| Formula | Space group | Case | Method | Remark | Result |
|---|---|---|---|---|---|
| TaRu₃ | Pm-3m, No. 221 | - | HSE06 | - | density of states within about 0.4 eV of the Fermi level 0.855 states/eV per atom |
| Cd3ZnS4 | P-4m2 | - | HSE06 | - | computed widest gap near the Fermi level 2.275 eV; computed gap between filled and empty levels 2.275 eV |
| Ir₂Cu₂S₅O | P1, No. 1 | - | PBEsol+DMFT | - | computed band gap 0.00 eV |
| ordered Mg₀.₅Zn₀.₅O | P-4m2, No. 115 | (100) surface, thickness t = 4.9 Å | HISS | - | ionization potential 7.05 eV |
| MgCd₂SnO₄ | Amm2, No. 38 | neutral magnesium on the cadmium site, 32-atom supercell | r²SCAN+D3(BJ) | - | mean outward shift of the defect site's first shell of neighbours -0.072 Å; largest shift of a host atom 0.187 Å |
| Ti₂VMoC₄ | R3m, No. 160 | (11-20) surface, thickness t = 6.0 Å | PBEsol | - | density of states within about 0.2 eV of the Fermi level 0.519 states/eV per atom |
| MgCu2SiS4 | Pmn21 | Mo substituting for Mg, 1 in 4 | HSE06 | - | lattice constant a 7.659 Å; lattice constant b 6.422 Å; lattice constant c 6.138 Å; mean distance from the doped site to its 4 nearest neighbours 2.416 Å; change in volume per atom -0.554 % |
| La₃Al₄Si₆ | P-3m1, No. 164 | neutral lanthanum vacancy (12-fold site), 52-atom supercell, referenced to the pure elements | PBEsol | doubtful | defect formation energy 4.15 eV |
| Zr₂CoGe | P2₁/m, No. 11 | - | MACE-MPA-0 (machine-learned potential) | - | volume 18.0 Å³ per atom |
| Eu₅Pd₂ | C2/c, No. 15 | (001) surface, thickness t = 3.8 Å | r2SCAN | - | work function 2.53 eV |
| Cd₅ZnSe₃Te₃ | P3m1, No. 156 | bismuth on the tellurium site (site 2 of 3), substituted fraction x = 1/9 | r²SCAN+D4 | doubtful | net spin moment of the cell 0.429 μB; largest spin moment on one atom 0.090 μB |
| Sc₃CoAl₃Sn₂ | P31m, No. 157 | neutral carbon in an interstitial position, 27-atom supercell, referenced to the pure elements | BEEF-vdW | doubtful: it includes the strain energy of another functional's geometry | defect formation energy 0.61 eV |
| Hf₂Sn₂S₇Se | Pm, No. 6 | bismuth on the tin site (next to 4 S and 2 Se), substituted fraction x = 1/4 | HISS | doubtful | net spin moment of the cell 0.500 μB; largest spin moment on one atom 0.088 μB |
| Hf11CdSi8 | I4/m | - | HSE06 | - | density of states within about 0.4 eV of the Fermi level 0.386 states/eV per atom |
| Rb2VCl3F | Immm | - | MACE-MPA-0 (machine-learned potential) | not the ground state | bulk modulus 25 GPa |
| Zr2In | P63/mmc | - | LDA | doubtful: it includes the strain energy of another functional's geometry | energy of formation -0.31 eV per atom |
| HfIrGa5 | P4/mmm | neutral Ga-on-Ir antisite, 28-atom cell, from the pure elements | r²SCAN-L | doubtful: it includes the strain energy of another functional's geometry | defect formation energy 2.85 eV |
| CoNi₅S₈ | I-4m2, No. 119 | neutral nickel vacancy (4-fold site), 28-atom supercell | LDA | - | density of states within about 0.4 eV of the Fermi level 0.580 states/eV per atom |
| Ba₃Cr₂S₆ | R-3c, No. 167 | neutral barium self-interstitial, 44-atom supercell | AM05 | not the ground state | net spin moment of the cell 26 μB; largest spin moment on one atom 3.747 μB |
| Sr4SbBr5 | C2/m | (010) surface, 9.2 Å film | r²SCAN+SOC | doubtful: it includes the strain energy of another functional's geometry | surface energy 0.42 J/m² |
| CaYZn₄ | Immm, No. 71 | neutral yttrium self-interstitial, 24-atom supercell | HSE06 | - | density of states within about 0.4 eV of the Fermi level 0.482 states/eV per atom |
| Ta₃Pd | Pm-3n, No. 223 | - | MACE-MPA-0 (machine-learned potential) | - | Poisson's ratio (Hill average) 0.347; longitudinal speed of sound in a polycrystal 4.425 km/s; transverse speed of sound in a polycrystal 2.141 km/s; elastic Debye temperature 278.4 K |
| MoN | Pm-3m | - | r²SCAN+SOC | - | density of states within about 0.4 eV of the Fermi level 0.352 states/eV per atom |
| YRhPdZn | F-43m, No. 216 | (110) surface, thickness t = 11.4 Å | optB86b-vdW | doubtful: it includes the strain energy of another functional's geometry | surface energy 1.35 J/m² |
| MgHfRhGa | F-43m, No. 216 | - | rSCAN | doubtful: the k-mesh, or the interpolation on it, may be too coarse | reflectance at 589 nm 37.73 %; refractive index at 589 nm 2.787; extinction coefficient at 589 nm 1.887 |
| Y4Ru3Ni | I4/mmm | (100) surface, 9.5 Å film | HISS | - | computed band gap 0.00 eV |
| NbMoW₅ | Cm, No. 8 | - | v2-sregTM | - | density of states within about 0.4 eV of the Fermi level 0.425 states/eV per atom |
| CdZn₇S₇Se | P3m1, No. 156 | bromine on the selenium site, substituted fraction x = 1/4 | r2SCAN | - | lattice constant a 3.840 Å; lattice constant c 25.80 Å; mean distance from the doped site to its 4 nearest neighbours 2.721 Å; change in volume per atom 0.068 % |
| Ir3In7 | Im-3m | neutral In interstitial, 40-atom cell, Ir-rich | PBEsol | doubtful | defect formation energy 1.61 eV |
| β-W | - | (110) surface, thickness t = 15.1 Å | GAM | - | density of states within about 0.2 eV of the Fermi level 0.760 states/eV per atom |
| Ga₄Al₂P₃As₃ | Pm, No. 6 | neutral aluminum on the arsenic site (site 1 of 3), 24-atom supercell | HSE06 | doubtful | net spin moment of the cell 0.500 μB; largest spin moment on one atom 0.093 μB |
| Hf3Ru4Al | Pmmm | - | OFR2 | - | density of states within about 0.4 eV of the Fermi level 0.343 states/eV per atom |